Simulation summary

formula; space group; theory; remark; result
monoclinic La4GePSe2; P2/m; r2SCAN+rVV10; -; "position of the reflectivity dip 580 nm; reflectance at the dip minimum 25 %"
monoclinic Sr2Pd6InSb; C2/m; r2SCAN meta-GGA; -; "Re εr at 633 nm wavelength 0.33; imaginary dielectric function ε2(633 nm) 17"
rhombohedral Nd6IrO12; R-3; r2SCAN meta-GGA; 4f levels left out; "formation energy relative to the convex hull 0.0 meV atom⁻¹; crystallographic density Dx 7.19 g/cm³; net magnetic moment excluding 4f moments 0.00 μB per formula unit; formation energy with SOC -3.064 eV atom⁻¹"
hexagonal DyAgGe; P-62m; r2SCAN meta-GGA; -; "closest Ag–Ge contact distance 2.71 Å; closest Dy–Ge contact distance 2.96 Å"
tetragonal ordered Sr0.75Ca0.25; P4/mmm; r2SCAN meta-GGA; -; "electric field gradient Vzz at Ca 0.22 ×10²¹ V/m²; EFG asymmetry parameter η at the Ca site 0.00; magnitude of e²qQ/h at the Ca site 0.221 MHz; highest-frequency Ca NQR line 0.047 MHz"
monoclinic C14H16N2S4; C2/c; r2SCAN+rVV10; -; "me* (24° from [101]) 3.0 m0; me* (25° from [10−1]) 3.9 m0; me*[010] 4.6 m0"
trigonal DyHoCBr2; P3m1; r2SCAN+rVV10; -; heat of formation -1.57 eV atom⁻¹
monoclinic Na2LiRuF6; P21/c; r2SCAN meta-GGA; -; net magnetization 0.10 T
Nb4W2Mo3; P-3m1; r2SCAN meta-GGA; -; "stiffness coefficient c11 354 GPa; stiffness coefficient c12 173 GPa; stiffness coefficient c13 187 GPa; stiffness coefficient c33 340 GPa; stiffness coefficient c44 114 GPa; stiffness coefficient c14 28.6 GPa"
orthorhombic MoRh2Pd; Pmmn; r2SCAN meta-GGA; -; "average net Bader charge per Mo atom 1.03 e; average net Bader charge per Rh atom -0.34 e; average net Bader charge per Pd atom -0.36 e"
monoclinic Na3NiCr2S6; C2/m; r2SCAN meta-GGA; -; heat of formation -1.07 eV atom⁻¹
monoclinic Pb2TiO(SeO3)2ClF; P21; r2SCAN meta-GGA; -; conduction-band effective mass 2.30 m0